Calculated properties

SiH2I* → SiHI* + H* on the Si-terminated tetragonal MoSi2(112) surface
functional: r2SCAN+rVV10//rev-vdW-DF2
remark: not checked against measurements
ΔE_rxn (species adsorbed separately): -0.46 eV